Calculated properties

Within PW6B95-D3(BJ)//ωB97X-D3(BJ), the reactant complex of the gas-phase reaction Hf(MeCp)2(CH3)2 + Si(OH)(CH3)(OSiH3)2 → Hf(OSi(CH3)(OSiH3)2)(MeCp)2(CH3) + CH4 (singlet; second reactant: a molecular model of a silanol beside a methyl; surface modeled: a low-k organosilicate) (remark: not checked against measurements) is found to have a ΔH(298 K) relative to separated reactants of -32.7 kJ mol⁻¹. gaseous RhMe(CO)2 (name: dicarbonyl(methyl)rhodium) was studied in G0W0@ωB97X-D3(BJ)//ωB97X-D3(BJ) (remark: not checked against measurements), where its negative of the energy of occupied level 1 relative to vacuum, counted from the highest, degenerate levels grouped equals 8.3 eV, its negative of the energy of occupied level 2 relative to vacuum, counted from the highest, degenerate levels grouped equals 9.1 eV, its negative of the energy of occupied level 3 relative to vacuum, counted from the highest, degenerate levels grouped equals 9.5 eV, its negative of the energy of occupied level 4 relative to vacuum, counted from the highest, degenerate levels grouped equals 9.9 eV, its negative of the energy of occupied level 5 relative to vacuum, counted from the highest, degenerate levels grouped equals 10.2 eV and its negative of the energy of occupied level 6 relative to vacuum, counted from the highest, degenerate levels grouped equals 13.7 eV. A Zn atom (bonded to 4 O; 2.68 Å from the defect) at an O vacancy holding two H (charge 0; as two H on metals; the missing O was bonded to 4 Zn; nearest metals Zn at 1.9 Å, Zn at 1.9 Å, Zn at 2.3 Å, Zn at 2.4 Å and Zn at 3.1 Å) in amorphous indium-zinc oxide (1:5 In:Zn) was studied in HSE06 on r2SCAN geometries (remark: such values missed their lab check; a learned potential made the glass), where its ⁶⁷Zn NQCC (C_Q) equals 27.2 MHz. Within r2SCAN meta-GGA, the Mg_Ru-C_i pair in ruthenium (space group P6_3/mmc, no. 194) (separated by 4.51 Å, 1 host atom adjacent to both, 6 Ru around C, 96-site supercell) is found to have a relaxation volume difference ΔΩ_rel (pair minus sum of isolated defects) of -0.3 Å^3, a maximum displacement d_max of the host atoms of 0.12 angstrom, a Bader charge on Mg of 1.53 e, a shortest Mg-Ru interatomic distance of 2.62 angstrom, a distance of the magnesium atom from its nominal lattice position of 0.06 angstrom and a Bader charge on C of -0.82 e. The etch step PF3(g) → F (on 1 Ga) + PF2 (on 1 Ga and 1 N), with the surface's Ga-N formed, and Ga-N parted (PF3 breaking its P-F bond) on bare GaN(10-10) (0.99 nm² cell) was studied in HSE06-D3(BJ)//r2SCAN+rVV10 (remark: not checked against measurements; the path starts from an adduct; the saddle covers only a later part of the step), where its intrinsic activation barrier (referenced to the adsorbed reactants) equals 0.05 eV, its ETS (relative to separated reactants) equals -0.69 eV and its overall energy barrier (largest rise from any state to a later one) equals 0.05 eV. Within rev-vdW-DF2, the reaction RhCl(CO)2* + H* → Rh(CO)2* + HCl* on Si-terminated MnP-type RhSi(011) (axes b < a < c) precovered with 12.6 H per nm² (surface cell area 1.58 nm²) is found to have a transition-state Rh–Cl bond length for the bond being broken of 3.61 angstrom, a Cl···H distance in the TS geometry (bond making) of 1.59 angstrom, an abs(ν_imag) at the TS, rigid slab of 392 cm⁻¹, a q_ads(TS), net Bader charge of -0.41 e and a zero-point vibrational energy correction to the forward reaction barrier of -0.10 eV. Within HSE06 on r2SCAN geometries, a Ga atom (bonded to 4 O; 1.74 Å from the defect) at an O vacancy holding two H (charge 0; as two H on metals; the missing O was bonded to 3 Ga; nearest metals Ga at 1.7 Å, Ga at 1.9 Å, Ga at 2.0 Å, Ga at 3.2 Å and Zn at 3.2 Å) in amorphous gallium-zinc oxide (5:1 Ga:Zn) (remark: such values missed their lab check; a learned potential made the glass; includes a lasting rearrangement of the glass) is found to have a ⁷¹Ga C_Q of 16.0 MHz. Within ωB97M-V//ωB97X-D3(BJ), the gas-phase abstraction Al(CH3CH(CH3)O)(CH3)2 + F → Al(CH3CH(CH3)O)(CH2)(CH3) + HF (remark: this method missed its lab check on activation energies; the saddle lies below the separated products) is found to have an enthalpy of the doublet transition state relative to the separated reactants at 298 K of -177.8 kJ mol⁻¹.